Relaxed structures from a DFT study of these cases:
- a 2-atom Zn cluster on bare ZrN(100)
- a single Zn adatom on bare ZrN(100)
- a 3-atom Zn cluster on bare ZrN(100)
- a 4-atom Zn cluster on bare ZrN(100)
- a 5-atom Zn cluster on bare ZrN(100)
- a 6-atom Zn cluster on bare ZrN(100)

They can include metastable forms and reference structures, such as a clean host or a free molecule. Learned potentials proposed many of the starting structures, and made any amorphous part.

A slab (N52Zn5Zr52), relaxed in r2SCAN+rVV10 with the first 52 atoms held:
109
Lattice="11.6696 0 0 0 11.6696 0 0 0 25.4" pbc="T T F"
N 0 0 2
Zr 2.244 0.449 2
N 4.488 0.898 2
Zr 6.732 1.346 2
N 8.977 1.795 2
Zr 11.221 2.244 2
N 1.795 2.693 2
Zr 4.04 3.142 2
N 6.284 3.591 2
Zr 8.528 4.04 2
N 10.772 4.488 2
Zr 1.346 4.937 2
N 3.591 5.386 2
Zr 5.835 5.835 2
N 8.079 6.284 2
Zr 10.323 6.732 2
N 0.898 7.181 2
Zr 3.142 7.63 2
N 5.386 8.079 2
Zr 7.63 8.528 2
N 9.874 8.977 2
Zr 0.449 9.425 2
N 2.693 9.874 2
Zr 4.937 10.323 2
N 7.181 10.772 2
Zr 9.425 11.221 2
Zr 0 0 4.289
N 2.244 0.449 4.289
Zr 4.488 0.898 4.289
N 6.732 1.346 4.289
Zr 8.977 1.795 4.289
N 11.221 2.244 4.289
Zr 1.795 2.693 4.289
N 4.04 3.142 4.289
Zr 6.284 3.591 4.289
N 8.528 4.04 4.289
Zr 10.772 4.488 4.289
N 1.346 4.937 4.289
Zr 3.591 5.386 4.289
N 5.835 5.835 4.289
Zr 8.079 6.284 4.289
N 10.323 6.732 4.289
Zr 0.898 7.181 4.289
N 3.142 7.63 4.289
Zr 5.386 8.079 4.289
N 7.63 8.528 4.289
Zr 9.874 8.977 4.289
N 0.449 9.425 4.289
Zr 2.693 9.874 4.289
N 4.937 10.323 4.289
Zr 7.181 10.772 4.289
N 9.425 11.221 4.289
Zr 2.247 0.46 6.58
Zr 6.726 1.353 6.583
N 8.975 1.793 6.575
Zr 11.226 2.25 6.586
Zr 4.037 3.135 6.577
N 6.281 3.59 6.649
Zr 8.529 4.032 6.598
N 10.771 4.486 6.648
Zr 1.343 4.931 6.574
N 3.587 5.381 6.618
Zr 5.839 5.827 6.579
N 8.082 6.274 6.647
Zr 10.325 6.722 6.574
N 0.897 7.179 6.607
Zr 3.143 7.637 6.581
N 5.387 8.081 6.611
Zr 7.626 8.526 6.575
N 9.875 8.978 6.616
Zr 0.457 9.433 6.575
N 2.698 9.887 6.615
Zr 4.936 10.332 6.581
N 7.182 10.773 6.649
Zr 9.425 11.225 6.57
N 0.002 0.005 6.658
N 4.49 0.901 6.667
N 1.792 2.695 6.672
N 6.744 1.337 8.743
N 11.195 2.223 8.745
Zr 8.98 1.744 8.817
N 8.525 4.039 8.799
Zr 3.584 5.401 8.777
Zr 8.074 6.306 8.824
Zr 0.906 7.195 8.77
Zr 5.38 8.079 8.775
Zr 9.883 8.974 8.773
Zr 2.696 9.873 8.78
N 9.438 11.169 8.826
N 2.261 0.449 8.884
Zr 4.491 0.903 8.884
Zr 1.794 2.701 8.895
N 4.014 3.158 8.879
Zr 6.261 3.597 8.896
Zr 10.798 4.515 8.895
N 1.354 4.967 8.861
N 5.827 5.839 8.897
N 10.333 6.737 8.892
N 3.144 7.638 8.916
N 7.633 8.524 8.919
N 0.451 9.432 8.916
N 4.932 10.316 8.882
Zr 7.184 10.757 8.852
Zr 11.668 11.661 8.868
Zn 6.777 1.485 10.947
Zn 11.236 2.411 10.925
Zn 8.643 3.655 10.925
Zn 9.248 1.024 11.583
Zn 7.999 2.488 13.102

A slab (N52Zn5Zr52), relaxed in r2SCAN+rVV10 with the first 52 atoms held:
109
Lattice="11.6696 0 0 0 11.6696 0 0 0 25.4" pbc="T T F"
N 0 0 2
Zr 2.244 0.449 2
N 4.488 0.898 2
Zr 6.732 1.346 2
N 8.977 1.795 2
Zr 11.221 2.244 2
N 1.795 2.693 2
Zr 4.04 3.142 2
N 6.284 3.591 2
Zr 8.528 4.04 2
N 10.772 4.488 2
Zr 1.346 4.937 2
N 3.591 5.386 2
Zr 5.835 5.835 2
N 8.079 6.284 2
Zr 10.323 6.732 2
N 0.898 7.181 2
Zr 3.142 7.63 2
N 5.386 8.079 2
Zr 7.63 8.528 2
N 9.874 8.977 2
Zr 0.449 9.425 2
N 2.693 9.874 2
Zr 4.937 10.323 2
N 7.181 10.772 2
Zr 9.425 11.221 2
Zr 0 0 4.289
N 2.244 0.449 4.289
Zr 4.488 0.898 4.289
N 6.732 1.346 4.289
Zr 8.977 1.795 4.289
N 11.221 2.244 4.289
Zr 1.795 2.693 4.289
N 4.04 3.142 4.289
Zr 6.284 3.591 4.289
N 8.528 4.04 4.289
Zr 10.772 4.488 4.289
N 1.346 4.937 4.289
Zr 3.591 5.386 4.289
N 5.835 5.835 4.289
Zr 8.079 6.284 4.289
N 10.323 6.732 4.289
Zr 0.898 7.181 4.289
N 3.142 7.63 4.289
Zr 5.386 8.079 4.289
N 7.63 8.528 4.289
Zr 9.874 8.977 4.289
N 0.449 9.425 4.289
Zr 2.693 9.874 4.289
N 4.937 10.323 4.289
Zr 7.181 10.772 4.289
N 9.425 11.221 4.289
N 7.181 10.772 6.544
Zr 2.244 0.442 6.581
Zr 6.732 1.342 6.598
Zr 11.216 2.237 6.581
N 1.791 2.686 6.623
Zr 4.04 3.135 6.582
N 6.285 3.586 6.639
Zr 8.53 4.031 6.578
N 10.771 4.487 6.614
Zr 1.347 4.939 6.582
N 3.591 5.388 6.616
Zr 5.831 5.839 6.579
N 8.078 6.284 6.627
Zr 10.325 6.741 6.581
N 0.903 7.191 6.624
Zr 3.146 7.639 6.583
Zr 7.63 8.53 6.588
Zr 0.449 9.434 6.583
Zr 4.924 10.323 6.578
Zr 9.437 11.223 6.577
N 0.001 0 6.677
N 4.485 0.897 6.656
N 8.976 1.795 6.655
N 5.386 8.079 6.656
N 9.878 8.978 6.658
N 2.691 9.876 6.678
N 4.956 10.323 8.735
Zr 7.184 10.755 8.749
N 9.41 11.209 8.735
Zr 1.791 2.701 8.784
Zr 6.277 3.607 8.808
Zr 10.776 4.494 8.779
Zr 3.587 5.384 8.781
Zr 8.086 6.272 8.791
Zr 0.9 7.179 8.786
Zr 11.665 0.004 8.895
N 2.22 0.46 8.886
Zr 4.473 0.9 8.899
N 6.727 1.366 8.854
Zr 8.989 1.804 8.898
N 11.226 2.263 8.877
N 4.034 3.14 8.912
N 8.533 4.04 8.912
N 1.347 4.94 8.918
N 5.833 5.833 8.922
N 10.326 6.737 8.919
N 3.137 7.619 8.883
Zr 5.387 8.073 8.889
N 7.642 8.483 8.856
Zr 9.875 8.975 8.89
N 0.469 9.42 8.892
Zr 2.697 9.874 8.897
Zn 5.02 10.383 10.931
Zn 9.313 11.272 10.934
Zn 6.85 0.678 11.012
Zn 7.442 9.499 11.215
Zn 7.16 11.04 13.147

A slab (N52Zn5Zr52), relaxed in r2SCAN+rVV10 with the first 52 atoms held:
109
Lattice="11.6696 0 0 0 11.6696 0 0 0 25.4" pbc="T T F"
N 0 0 2
Zr 2.244 0.449 2
N 4.488 0.898 2
Zr 6.732 1.346 2
N 8.977 1.795 2
Zr 11.221 2.244 2
N 1.795 2.693 2
Zr 4.04 3.142 2
N 6.284 3.591 2
Zr 8.528 4.04 2
N 10.772 4.488 2
Zr 1.346 4.937 2
N 3.591 5.386 2
Zr 5.835 5.835 2
N 8.079 6.284 2
Zr 10.323 6.732 2
N 0.898 7.181 2
Zr 3.142 7.63 2
N 5.386 8.079 2
Zr 7.63 8.528 2
N 9.874 8.977 2
Zr 0.449 9.425 2
N 2.693 9.874 2
Zr 4.937 10.323 2
N 7.181 10.772 2
Zr 9.425 11.221 2
Zr 0 0 4.289
N 2.244 0.449 4.289
Zr 4.488 0.898 4.289
N 6.732 1.346 4.289
Zr 8.977 1.795 4.289
N 11.221 2.244 4.289
Zr 1.795 2.693 4.289
N 4.04 3.142 4.289
Zr 6.284 3.591 4.289
N 8.528 4.04 4.289
Zr 10.772 4.488 4.289
N 1.346 4.937 4.289
Zr 3.591 5.386 4.289
N 5.835 5.835 4.289
Zr 8.079 6.284 4.289
N 10.323 6.732 4.289
Zr 0.898 7.181 4.289
N 3.142 7.63 4.289
Zr 5.386 8.079 4.289
N 7.63 8.528 4.289
Zr 9.874 8.977 4.289
N 0.449 9.425 4.289
Zr 2.693 9.874 4.289
N 4.937 10.323 4.289
Zr 7.181 10.772 4.289
N 9.425 11.221 4.289
Zr 2.234 0.458 6.57
N 4.49 0.904 6.621
Zr 6.742 1.357 6.571
Zr 11.22 2.232 6.585
Zr 4.045 3.152 6.576
Zr 8.517 4.04 6.586
N 10.772 4.488 6.602
Zr 1.357 4.937 6.586
Zr 5.83 5.824 6.575
Zr 10.324 6.743 6.586
Zr 3.132 7.62 6.57
N 5.384 8.072 6.622
Zr 7.641 8.518 6.571
Zr 0.438 9.43 6.575
N 2.687 9.876 6.621
Zr 4.938 10.324 6.574
N 7.188 10.77 6.621
Zr 9.436 11.215 6.575
N 11.668 0.004 6.673
N 8.978 1.79 6.672
N 1.8 2.694 6.672
N 6.288 3.592 6.674
N 3.586 5.385 6.674
N 8.074 6.283 6.67
N 0.897 7.186 6.67
N 9.876 8.971 6.675
N 11.219 2.281 8.75
N 8.567 4.039 8.748
N 1.308 4.932 8.748
N 10.326 6.692 8.746
Zr 4.502 0.889 8.781
Zr 10.772 4.486 8.827
Zr 5.373 8.088 8.781
Zr 2.703 9.887 8.781
Zr 7.173 10.759 8.781
N 2.271 0.448 8.874
N 6.733 1.321 8.877
Zr 8.96 1.762 8.91
Zr 1.829 2.676 8.91
N 4.063 3.127 8.891
Zr 6.28 3.589 8.911
Zr 3.594 5.39 8.911
N 5.81 5.851 8.889
Zr 8.045 6.301 8.913
Zr 0.915 7.216 8.913
N 3.143 7.657 8.873
N 7.604 8.528 8.876
Zr 9.871 8.979 8.912
N 0.464 9.448 8.891
N 4.937 10.323 8.927
N 9.41 11.196 8.889
Zr 0.004 11.664 8.91
Zn 11.259 2.079 10.94
Zn 8.377 4.026 10.935
Zn 1.487 4.992 10.936
Zn 10.293 6.858 10.93
Zn 10.777 4.457 11.621

A slab (N52Zn5Zr52), relaxed in r2SCAN+rVV10 with the first 52 atoms held:
109
Lattice="11.6696 0 0 0 11.6696 0 0 0 25.4" pbc="T T F"
N 0 0 2
Zr 2.244 0.449 2
N 4.488 0.898 2
Zr 6.732 1.346 2
N 8.977 1.795 2
Zr 11.221 2.244 2
N 1.795 2.693 2
Zr 4.04 3.142 2
N 6.284 3.591 2
Zr 8.528 4.04 2
N 10.772 4.488 2
Zr 1.346 4.937 2
N 3.591 5.386 2
Zr 5.835 5.835 2
N 8.079 6.284 2
Zr 10.323 6.732 2
N 0.898 7.181 2
Zr 3.142 7.63 2
N 5.386 8.079 2
Zr 7.63 8.528 2
N 9.874 8.977 2
Zr 0.449 9.425 2
N 2.693 9.874 2
Zr 4.937 10.323 2
N 7.181 10.772 2
Zr 9.425 11.221 2
Zr 0 0 4.289
N 2.244 0.449 4.289
Zr 4.488 0.898 4.289
N 6.732 1.346 4.289
Zr 8.977 1.795 4.289
N 11.221 2.244 4.289
Zr 1.795 2.693 4.289
N 4.04 3.142 4.289
Zr 6.284 3.591 4.289
N 8.528 4.04 4.289
Zr 10.772 4.488 4.289
N 1.346 4.937 4.289
Zr 3.591 5.386 4.289
N 5.835 5.835 4.289
Zr 8.079 6.284 4.289
N 10.323 6.732 4.289
Zr 0.898 7.181 4.289
N 3.142 7.63 4.289
Zr 5.386 8.079 4.289
N 7.63 8.528 4.289
Zr 9.874 8.977 4.289
N 0.449 9.425 4.289
Zr 2.693 9.874 4.289
N 4.937 10.323 4.289
Zr 7.181 10.772 4.289
N 9.425 11.221 4.289
Zr 2.243 0.456 6.581
N 4.488 0.901 6.617
Zr 6.73 1.342 6.577
N 8.976 1.795 6.619
Zr 11.225 2.252 6.577
N 1.802 2.706 6.618
Zr 4.044 3.155 6.577
Zr 8.524 4.044 6.566
Zr 1.352 4.951 6.578
Zr 5.83 5.844 6.59
N 8.079 6.278 6.592
Zr 10.319 6.737 6.583
Zr 3.14 7.621 6.571
Zr 7.632 8.518 6.595
Zr 0.439 9.417 6.571
N 2.69 9.868 6.622
Zr 4.944 10.316 6.573
Zr 9.423 11.209 6.575
N 11.666 11.666 6.61
N 6.284 3.591 6.666
N 10.774 4.492 6.663
N 3.594 5.391 6.679
N 0.893 7.183 6.671
N 5.382 8.081 6.662
N 9.873 8.976 6.657
N 7.184 10.761 6.658
N 5.872 5.828 8.744
N 10.311 6.72 8.739
Zr 0.004 0.013 8.777
Zr 4.483 0.897 8.783
Zr 8.982 1.788 8.782
Zr 1.796 2.69 8.786
N 8.543 3.99 8.819
N 7.631 8.507 8.766
Zr 2.682 9.894 8.781
N 2.245 0.457 8.929
N 6.733 1.342 8.937
N 11.221 2.252 8.932
N 4.032 3.135 8.873
Zr 6.29 3.577 8.879
Zr 10.772 4.478 8.868
N 1.364 4.938 8.892
Zr 3.591 5.391 8.916
Zr 8.09 6.246 8.861
Zr 0.892 7.191 8.893
N 3.112 7.653 8.871
Zr 5.352 8.096 8.916
Zr 9.888 8.992 8.921
N 0.452 9.455 8.867
N 4.92 10.328 8.892
Zr 7.177 10.786 8.859
N 9.433 11.225 8.893
Zn 5.715 5.928 10.925
Zn 10.262 6.855 10.94
Zn 7.653 8.28 10.92
Zn 8.094 5.65 11.639
Zn 8.849 7.498 13.064

A slab (N52Zn5Zr52), relaxed in r2SCAN+rVV10 with the first 52 atoms held:
109
Lattice="11.6696 0 0 0 11.6696 0 0 0 25.4" pbc="T T F"
N 0 0 2
Zr 2.244 0.449 2
N 4.488 0.898 2
Zr 6.732 1.346 2
N 8.977 1.795 2
Zr 11.221 2.244 2
N 1.795 2.693 2
Zr 4.04 3.142 2
N 6.284 3.591 2
Zr 8.528 4.04 2
N 10.772 4.488 2
Zr 1.346 4.937 2
N 3.591 5.386 2
Zr 5.835 5.835 2
N 8.079 6.284 2
Zr 10.323 6.732 2
N 0.898 7.181 2
Zr 3.142 7.63 2
N 5.386 8.079 2
Zr 7.63 8.528 2
N 9.874 8.977 2
Zr 0.449 9.425 2
N 2.693 9.874 2
Zr 4.937 10.323 2
N 7.181 10.772 2
Zr 9.425 11.221 2
Zr 0 0 4.289
N 2.244 0.449 4.289
Zr 4.488 0.898 4.289
N 6.732 1.346 4.289
Zr 8.977 1.795 4.289
N 11.221 2.244 4.289
Zr 1.795 2.693 4.289
N 4.04 3.142 4.289
Zr 6.284 3.591 4.289
N 8.528 4.04 4.289
Zr 10.772 4.488 4.289
N 1.346 4.937 4.289
Zr 3.591 5.386 4.289
N 5.835 5.835 4.289
Zr 8.079 6.284 4.289
N 10.323 6.732 4.289
Zr 0.898 7.181 4.289
N 3.142 7.63 4.289
Zr 5.386 8.079 4.289
N 7.63 8.528 4.289
Zr 9.874 8.977 4.289
N 0.449 9.425 4.289
Zr 2.693 9.874 4.289
N 4.937 10.323 4.289
Zr 7.181 10.772 4.289
N 9.425 11.221 4.289
Zr 2.242 0.44 6.569
Zr 6.735 1.337 6.596
Zr 11.211 2.237 6.571
N 1.792 2.687 6.624
Zr 4.046 3.135 6.572
Zr 8.524 4.028 6.574
N 10.768 4.484 6.609
Zr 1.344 4.945 6.58
N 3.59 5.389 6.618
Zr 5.833 5.829 6.578
N 8.078 6.283 6.618
Zr 10.328 6.739 6.579
N 0.905 7.196 6.617
Zr 3.146 7.643 6.577
Zr 7.625 8.533 6.568
Zr 0.455 9.439 6.577
Zr 4.933 10.333 6.591
N 7.182 10.766 6.593
Zr 9.421 11.225 6.584
N 11.665 0.002 6.671
N 4.484 0.9 6.662
N 8.976 1.796 6.658
N 6.286 3.579 6.658
N 5.386 8.079 6.666
N 9.876 8.98 6.662
N 2.696 9.88 6.679
N 4.976 10.317 8.742
N 9.413 11.208 8.738
N 6.734 1.324 8.764
Zr 1.782 2.71 8.781
Zr 10.776 4.506 8.777
Zr 3.585 5.384 8.784
Zr 8.083 6.274 8.782
Zr 0.899 7.182 8.786
N 7.646 8.477 8.816
Zr 11.664 0.008 8.894
N 2.214 0.473 8.873
Zr 4.452 0.917 8.918
Zr 8.992 1.813 8.924
N 11.225 2.274 8.866
N 4.021 3.146 8.89
Zr 6.28 3.605 8.861
N 8.536 4.042 8.893
N 1.347 4.945 8.929
N 5.834 5.832 8.941
N 10.322 6.74 8.936
N 3.135 7.623 8.874
Zr 5.391 8.062 8.881
Zr 9.876 8.962 8.867
N 0.466 9.427 8.895
Zr 2.692 9.882 8.917
Zr 7.192 10.736 8.863
Zn 6.744 1.109 10.916
Zn 4.819 10.419 10.92
Zn 9.364 11.351 10.941
Zn 7.199 10.14 11.641
Zn 7.946 0.334 13.051

A slab (N52Zn5Zr52), relaxed in RPBE with the first 52 atoms held:
109
Lattice="11.6696 0 0 0 11.6696 0 0 0 25.4" pbc="T T F"
N 0 0 2
Zr 2.244 0.449 2
N 4.488 0.898 2
Zr 6.732 1.346 2
N 8.977 1.795 2
Zr 11.221 2.244 2
N 1.795 2.693 2
Zr 4.04 3.142 2
N 6.284 3.591 2
Zr 8.528 4.04 2
N 10.772 4.488 2
Zr 1.346 4.937 2
N 3.591 5.386 2
Zr 5.835 5.835 2
N 8.079 6.284 2
Zr 10.323 6.732 2
N 0.898 7.181 2
Zr 3.142 7.63 2
N 5.386 8.079 2
Zr 7.63 8.528 2
N 9.874 8.977 2
Zr 0.449 9.425 2
N 2.693 9.874 2
Zr 4.937 10.323 2
N 7.181 10.772 2
Zr 9.425 11.221 2
Zr 0 0 4.289
N 2.244 0.449 4.289
Zr 4.488 0.898 4.289
N 6.732 1.346 4.289
Zr 8.977 1.795 4.289
N 11.221 2.244 4.289
Zr 1.795 2.693 4.289
N 4.04 3.142 4.289
Zr 6.284 3.591 4.289
N 8.528 4.04 4.289
Zr 10.772 4.488 4.289
N 1.346 4.937 4.289
Zr 3.591 5.386 4.289
N 5.835 5.835 4.289
Zr 8.079 6.284 4.289
N 10.323 6.732 4.289
Zr 0.898 7.181 4.289
N 3.142 7.63 4.289
Zr 5.386 8.079 4.289
N 7.63 8.528 4.289
Zr 9.874 8.977 4.289
N 0.449 9.425 4.289
Zr 2.693 9.874 4.289
N 4.937 10.323 4.289
Zr 7.181 10.772 4.289
N 9.425 11.221 4.289
Zr 2.239 0.455 6.614
N 4.49 0.903 6.643
Zr 6.738 1.352 6.614
Zr 11.22 2.237 6.626
Zr 4.045 3.149 6.618
Zr 8.521 4.041 6.626
N 10.772 4.488 6.644
Zr 1.353 4.936 6.626
Zr 5.829 5.827 6.619
Zr 10.324 6.739 6.626
Zr 3.136 7.625 6.614
N 5.384 8.074 6.644
Zr 7.636 8.522 6.615
Zr 0.442 9.431 6.619
N 2.688 9.876 6.644
Zr 4.937 10.323 6.616
N 7.186 10.771 6.643
Zr 9.433 11.215 6.618
N 11.668 0.006 6.688
N 8.977 1.794 6.691
N 1.797 2.694 6.691
N 6.289 3.592 6.688
N 3.585 5.385 6.688
N 8.078 6.283 6.691
N 0.897 7.183 6.691
N 9.876 8.971 6.688
Zr 4.498 0.891 8.834
N 11.218 2.271 8.847
N 8.553 4.043 8.849
N 1.321 4.935 8.848
N 10.325 6.707 8.849
Zr 5.376 8.086 8.834
Zr 2.7 9.884 8.834
Zr 7.175 10.762 8.834
Zr 8.961 1.769 8.936
Zr 1.822 2.678 8.936
Zr 6.281 3.589 8.941
Zr 10.772 4.488 8.887
Zr 3.593 5.388 8.941
Zr 8.052 6.299 8.936
Zr 0.913 7.208 8.936
Zr 9.873 8.98 8.94
Zr 0.002 11.667 8.941
N 2.267 0.448 8.959
N 6.731 1.323 8.959
N 4.058 3.127 8.974
N 5.816 5.849 8.973
N 3.143 7.653 8.959
N 7.607 8.529 8.96
N 0.463 9.444 8.974
N 4.937 10.323 9.004
N 9.411 11.203 8.974
Zn 11.298 1.935 11.244
Zn 8.224 3.966 11.244
Zn 1.646 5.01 11.241
Zn 10.254 7.027 11.24
Zn 10.771 4.481 11.828

A slab (N52Zn5Zr52), relaxed in PBEsol with the first 52 atoms held:
109
Lattice="11.6696 0 0 0 11.6696 0 0 0 25.4" pbc="T T F"
N 0 0 2
Zr 2.244 0.449 2
N 4.488 0.898 2
Zr 6.732 1.346 2
N 8.977 1.795 2
Zr 11.221 2.244 2
N 1.795 2.693 2
Zr 4.04 3.142 2
N 6.284 3.591 2
Zr 8.528 4.04 2
N 10.772 4.488 2
Zr 1.346 4.937 2
N 3.591 5.386 2
Zr 5.835 5.835 2
N 8.079 6.284 2
Zr 10.323 6.732 2
N 0.898 7.181 2
Zr 3.142 7.63 2
N 5.386 8.079 2
Zr 7.63 8.528 2
N 9.874 8.977 2
Zr 0.449 9.425 2
N 2.693 9.874 2
Zr 4.937 10.323 2
N 7.181 10.772 2
Zr 9.425 11.221 2
Zr 0 0 4.289
N 2.244 0.449 4.289
Zr 4.488 0.898 4.289
N 6.732 1.346 4.289
Zr 8.977 1.795 4.289
N 11.221 2.244 4.289
Zr 1.795 2.693 4.289
N 4.04 3.142 4.289
Zr 6.284 3.591 4.289
N 8.528 4.04 4.289
Zr 10.772 4.488 4.289
N 1.346 4.937 4.289
Zr 3.591 5.386 4.289
N 5.835 5.835 4.289
Zr 8.079 6.284 4.289
N 10.323 6.732 4.289
Zr 0.898 7.181 4.289
N 3.142 7.63 4.289
Zr 5.386 8.079 4.289
N 7.63 8.528 4.289
Zr 9.874 8.977 4.289
N 0.449 9.425 4.289
Zr 2.693 9.874 4.289
N 4.937 10.323 4.289
Zr 7.181 10.772 4.289
N 9.425 11.221 4.289
N 11.668 0.004 6.629
Zr 2.237 0.455 6.552
N 4.49 0.902 6.586
Zr 6.739 1.354 6.552
N 8.976 1.792 6.624
Zr 11.22 2.234 6.566
N 1.799 2.693 6.624
Zr 4.044 3.15 6.556
N 6.288 3.592 6.629
Zr 8.518 4.041 6.566
N 10.772 4.488 6.564
Zr 1.356 4.937 6.566
N 3.587 5.385 6.629
Zr 5.83 5.827 6.556
N 8.076 6.284 6.624
Zr 10.324 6.742 6.566
N 0.898 7.185 6.624
Zr 3.135 7.623 6.552
N 5.385 8.075 6.586
Zr 7.638 8.521 6.552
N 9.876 8.973 6.629
Zr 0.44 9.43 6.556
N 2.689 9.876 6.586
Zr 4.937 10.323 6.551
N 7.186 10.771 6.586
Zr 9.434 11.216 6.556
Zr 4.5 0.892 8.733
N 11.217 2.278 8.735
N 8.562 4.043 8.734
N 1.312 4.932 8.734
N 10.327 6.698 8.733
Zr 5.375 8.085 8.733
Zr 2.699 9.886 8.733
Zr 7.175 10.761 8.733
N 2.271 0.446 8.843
N 6.729 1.321 8.844
Zr 8.957 1.761 8.83
Zr 1.83 2.674 8.83
Zr 6.275 3.589 8.835
Zr 10.772 4.487 8.757
Zr 3.599 5.389 8.835
Zr 8.044 6.303 8.831
Zr 0.917 7.217 8.831
N 3.146 7.657 8.843
N 7.604 8.531 8.844
Zr 9.872 8.984 8.835
Zr 0.003 11.661 8.835
N 4.061 3.126 8.859
N 5.813 5.851 8.858
N 0.465 9.447 8.859
N 4.937 10.323 8.877
N 9.409 11.199 8.858
Zn 11.264 2.088 10.903
Zn 8.38 4.012 10.9
Zn 1.487 4.99 10.899
Zn 10.286 6.865 10.896
Zn 10.774 4.474 11.585

A slab (N52Zn5Zr52), relaxed in RPBE with the first 52 atoms held:
109
Lattice="11.6696 0 0 0 11.6696 0 0 0 25.4" pbc="T T F"
N 0 0 2
Zr 2.244 0.449 2
N 4.488 0.898 2
Zr 6.732 1.346 2
N 8.977 1.795 2
Zr 11.221 2.244 2
N 1.795 2.693 2
Zr 4.04 3.142 2
N 6.284 3.591 2
Zr 8.528 4.04 2
N 10.772 4.488 2
Zr 1.346 4.937 2
N 3.591 5.386 2
Zr 5.835 5.835 2
N 8.079 6.284 2
Zr 10.323 6.732 2
N 0.898 7.181 2
Zr 3.142 7.63 2
N 5.386 8.079 2
Zr 7.63 8.528 2
N 9.874 8.977 2
Zr 0.449 9.425 2
N 2.693 9.874 2
Zr 4.937 10.323 2
N 7.181 10.772 2
Zr 9.425 11.221 2
Zr 0 0 4.289
N 2.244 0.449 4.289
Zr 4.488 0.898 4.289
N 6.732 1.346 4.289
Zr 8.977 1.795 4.289
N 11.221 2.244 4.289
Zr 1.795 2.693 4.289
N 4.04 3.142 4.289
Zr 6.284 3.591 4.289
N 8.528 4.04 4.289
Zr 10.772 4.488 4.289
N 1.346 4.937 4.289
Zr 3.591 5.386 4.289
N 5.835 5.835 4.289
Zr 8.079 6.284 4.289
N 10.323 6.732 4.289
Zr 0.898 7.181 4.289
N 3.142 7.63 4.289
Zr 5.386 8.079 4.289
N 7.63 8.528 4.289
Zr 9.874 8.977 4.289
N 0.449 9.425 4.289
Zr 2.693 9.874 4.289
N 4.937 10.323 4.289
Zr 7.181 10.772 4.289
N 9.425 11.221 4.289
Zr 2.243 0.454 6.62
N 4.488 0.899 6.641
Zr 6.731 1.341 6.618
N 8.976 1.797 6.642
Zr 11.224 2.249 6.619
N 1.8 2.702 6.642
Zr 4.04 3.15 6.619
Zr 8.523 4.047 6.614
Zr 1.354 4.948 6.621
Zr 5.834 5.843 6.632
N 8.078 6.28 6.641
Zr 10.316 6.736 6.627
Zr 3.139 7.624 6.614
Zr 7.633 8.518 6.636
Zr 0.443 9.421 6.615
N 2.69 9.87 6.645
Zr 4.94 10.317 6.617
Zr 9.424 11.212 6.617
N 11.668 11.668 6.635
N 6.284 3.592 6.678
N 10.773 4.492 6.679
N 3.595 5.39 6.688
N 0.891 7.182 6.689
N 5.385 8.081 6.689
N 9.873 8.976 6.681
N 7.183 10.761 6.678
Zr 0.003 0.012 8.831
Zr 4.484 0.897 8.836
Zr 8.98 1.79 8.833
Zr 1.797 2.692 8.839
N 10.311 6.723 8.836
Zr 2.685 9.889 8.834
Zr 6.282 3.571 8.898
N 8.539 4.003 8.923
Zr 10.778 4.476 8.895
Zr 3.587 5.389 8.944
N 5.861 5.827 8.851
Zr 8.082 6.259 8.934
Zr 0.897 7.189 8.927
Zr 5.357 8.091 8.946
N 7.628 8.51 8.852
Zr 7.178 10.787 8.902
N 2.245 0.456 9.005
N 6.732 1.343 9.018
N 11.22 2.249 9.01
N 4.033 3.131 8.961
N 1.358 4.936 8.981
N 3.118 7.651 8.961
Zr 9.889 8.992 8.952
N 0.452 9.452 8.954
N 4.923 10.328 8.976
N 9.434 11.227 8.974
Zn 10.359 6.95 11.225
Zn 7.696 8.401 11.166
Zn 5.463 5.889 11.264
Zn 8.032 5.728 11.863
Zn 8.858 7.524 13.531
